Computed values

Compound & Case & Method & Remark & Result \\
\hline
hole-induced peroxide defect (self-trapped holes, net charge +2) in amorphous InGaZnO4 generated by melt quenching at 270 K/ps & within a few Å of an O site at EV, original bond distances 1.94/1.99/2.00 Å (Zn–O) and 2.22 Å (In–O) & HISS & a learned potential made the glass; not checked against measurements, and a related check on crystals missed; a single hole may be bound too weakly; one site in one model; includes a lasting rearrangement of the glass & effective correlation energy U -1.11 eV \\
missing O atom near the interface of amorphous HfO2 with amorphous In3GaZn2O8 & a-In3GaZn2O8 side, 2.9 Å from interface 1, local coordination 2 Ga + 2 In & hybrid DFT (HSE06) & one site in one model; includes a wider rearrangement of the stack; not converged with the cell's size; a charge may be bound only by the small cell; a lower structure may be missing; this method missed its lab check & effective correlation energy U (charge +1) -0.55 eV \\
an O vacancy near the interface of amorphous HfO2 on amorphous SiO2 & 2.7 Å into the amorphous HfO2 from interface 1, at a site bonded to 3 Hf & hybrid DFT (HSE06) & one site in one model; includes a wider rearrangement of the stack; not converged with the cell's size; a lower structure may be missing; this method missed its lab check & effective correlation energy U (charge +1) 0.30 eV \\
O interstitial in 5:1:6 (In:Ga:Zn) amorphous In-Ga-Zn oxide & at a site where it rests at charge 0 as a peroxide ion, with O bonded to Zn at 1.97 Å, Zn at 1.99 Å, and O bonded to In at 2.15 Å, In at 2.24 Å & HSE06 (relaxed in HSE06) & a learned potential made the glass; not checked against measurements, and a related check on crystals missed; one site in one model & effective correlation energy U -0.91 eV \\
O vacancy near where SiO2 meets the (11-20) face of 4H-SiC & 2-coordinated site (all Si) in amorphous SiO2, 3.0 Å away from interface 2 & DFT (r2SCAN) & one site in one model; the same calculation in HSE06 missed its lab check & effective correlation energy U (charge +1) -0.93 eV \\
O dangling bond (backed by one Al) near the interface of amorphous Al2O3 on monolayer MoS2 & 0.3 Å into the a-Al2O3 from interface 2 & HISS & one site in one model; a nearby site is lower; a lower state of another sort isn't counted; includes a wider rearrangement of the stack; the carrier is trapped on other atoms nearby; not converged with the cell's size; the same calculation in HSE06 missed its lab check & effective correlation energy U (charge 0) -0.31 eV \\
substitutional nitrogen impurity (N_O) in an amorphous oxide of In and Zn in the atomic ratio 1:5 & on a fourfold-coordinated O site with Zn (1.96, 1.98, 2.00 Å) and In (2.23 Å) neighbors in the pristine host & DD-PBE0 & a learned potential made the glass; not checked against measurements, and a related check on crystals missed; a single hole may be bound too weakly; one site in one model & effective correlation energy U 0.36 eV \\
O vacancy near the interface of HfO2/SiO2 on the Si(001) substrate & amorphous HfO2 side of the first SiO2/HfO2 boundary, interface 2, depth 1.1 Å, site coordinated to 3 Hf & hybrid DFT (HSE06) & one site in one model; not converged with the cell's size; a lower structure may be missing; this method missed its lab check & effective correlation energy U (charge +1) -0.10 eV \\
substitutional N at the O site in a-InGaZnO with In:Ga:Zn = 2:3:1 & original O-site coordination: 1 Ga + 2 In at 1.83, 2.01 and 2.33 Å, respectively & HISS & a learned potential made the glass; not checked against measurements, and a related check on crystals missed; a single hole may be bound too weakly; one site in one model & effective correlation energy U 0.68 eV \\
interstitial H defect in the near-interface region of model 2 of the SiO2/Si(001) stack & Δz = 0.1 Å into Si from interface 2, 2 Si bonded in the +1 state, 1 Si in the -1 state & DFT (r2SCAN) & one site in one model; includes a wider rearrangement of the stack; its depth differs with its charge; the same calculation in HSE06 missed its lab check & effective correlation energy U (charge 0) 0.23 eV \\
O interstitial in amorphous Ga-Zn-O (Ga:Zn = 1:5) & site where the 0 charge state forms a peroxide anion, one O coordinated to three Zn at 2.03, 2.04 and 2.06 Å, the other to two Zn at 1.93 and 2.10 Å & HSE06 (relaxed in HSE06) & a learned potential made the glass; not checked against measurements, and a related check on crystals missed; one site in one model & effective correlation energy U -0.43 eV \\
O2 molecule at an interstitial site in amorphous InGaZnO with an In:Ga:Zn ratio of 3:2:1 & located by a void, where at net charge 0 it sits as triplet molecular O2, one end forming a 2.36 Å Zn–O bond and the other O free of metal bonds & HISS & a learned potential made the glass; not checked against measurements, and a related check on crystals missed; one site in one model & effective correlation energy U 0.17 eV \\
substitutional nitrogen impurity (N_O) in an amorphous oxide of In and Zn in the atomic ratio 1:1 & on a fourfold-coordinated O site with Zn (1.97, 1.98, 2.02 Å) and In (2.21 Å) neighbors in the pristine host & DD-PBE0 & a learned potential made the glass; not checked against measurements, and a related check on crystals missed; a single hole may be bound too weakly; one site in one model & effective correlation energy U -0.21 eV \\
amorphous gallium zinc oxide (Ga:Zn = 5:1) with self-trapped holes forming a peroxide defect of charge +2 & on atoms within a few Å of an O site at the VBM, initially bonded to Ga (1.81 Å), Zn (1.88 Å) and Zn (1.96 Å) & HSE06 (relaxed in HSE06) & a learned potential made the glass; not checked against measurements, and a related check on crystals missed; one site in one model & effective correlation energy U 0.25 eV \\
near-interface Si dangling bond with two Si and one Ge back-bonds at SiO2 on Si-strained Si0.75Ge0.25(110) & 0.9 Å from interface 2 on the Si0.75Ge0.25 side & HISS & one site in one model; the same calculation in HSE06 failed its lab check on Si and SiC & effective correlation energy U (charge 0) 1.19 eV \\
O interstitial in amorphous In-Ga-O (In:Ga = 2:1) & local structure when q = 0: peroxide unit, one O bound to Ga/In at 1.98/2.26 Å, the other to In/In at 2.22/2.24 Å & hybrid DFT (HSE06) & a learned potential made the glass; not checked against measurements, and a related check on crystals missed; a single hole may be bound too weakly; one site in one model & effective correlation energy U -0.84 eV \\
V_O near the interface of SiO2 and Si3N4, with SiO2 on top & 2-coordinated site (all Si) in amorphous SiO2, 5.1 Å away from interface 1 & DFT (r2SCAN) & one site in one model; includes a wider rearrangement of the stack; not converged with the cell's size; the same calculation in HSE06 missed its lab check & effective correlation energy U (charge +1) 0.25 eV \\
interstitial O in amorphous Ga2O3 & at a site where it rests at charge 0 as a peroxide ion, with O bonded to Ga at 2.14 Å, Ga at 2.16 Å, and O bonded to Ga at 1.84 Å & HISS & a learned potential made the glass; not checked against measurements, and a related check on crystals missed; a single hole may be bound too weakly; one site in one model & effective correlation energy U -1.11 eV \\
vacant O site near the boundary between Al2O3 and GaN(0001) & z = 0.8 Å into the a-Al2O3 from interface 1, GaN Ga face (0001) against amorphous Al2O3, coordinated by 2 Al and 1 Ga & HISS & one site in one model; a lower structure may be missing; the same calculation in HSE06 missed its lab check & effective correlation energy U (charge +1) -0.37 eV \\
substitutional N at the O site in a-InGaZnO with In:Ga:Zn = 2:1:3 & original O-site coordination: 1 Zn + 2 In at 1.89, 2.05 and 2.12 Å, respectively & DD-PBE0 & a learned potential made the glass; not checked against measurements, and a related check on crystals missed; a single hole may be bound too weakly; one site in one model & effective correlation energy U 0.51 eV \\
Ge vacancy near the interface of pseudomorphic Si0.75Ge0.25 on Si(001) & 4.9 Å into Si0.75Ge0.25 from interface 1, local environment 1 Ge + 3 Si & hybrid DFT (HSE06) & one site in one model; this method missed its lab check & effective correlation energy U (charge +1) 0.06 eV; effective correlation energy U (charge 0) 0.67 eV; effective correlation energy U (charge -1) 0.21 eV \\
interstitial O in amorphous In-Ga-Zn oxide (In:Ga:Zn = 1:3:6) & at a site where it rests at charge 0 as a peroxide ion, with O bonded to Zn at 1.92 Å, Zn at 1.95 Å, Zn at 2.24 Å, and O bonded to Zn at 1.98 Å, Zn at 2.10 Å & HSE06 (relaxed in HSE06) & a learned potential made the glass; not checked against measurements, and a related check on crystals missed; one site in one model; includes a lasting rearrangement of the glass & effective correlation energy U -0.90 eV \\
substitutional nitrogen impurity (N_O) in an amorphous oxide of Ga and Zn in the atomic ratio 1:1 & on a fourfold-coordinated O site with Ga (1.92, 1.96 Å) and Zn (2.00, 2.21 Å) neighbors in the defect-free host & HSE06 (relaxed in HSE06) & a learned potential made the glass; not checked against measurements, and a related check on crystals missed; one site in one model & effective correlation energy U 0.24 eV \\
N on O's site in amorphous Ga-Zn oxide (Ga:Zn = 2:1) & at an O site originally bonded to Ga at 1.85 Å, Ga at 2.03 Å, Zn at 2.12 Å, Zn at 2.15 Å & HISS & a learned potential made the glass; not checked against measurements, and a related check on crystals missed; a single hole may be bound too weakly; one site in one model; includes a lasting rearrangement of the glass & effective correlation energy U -0.12 eV \\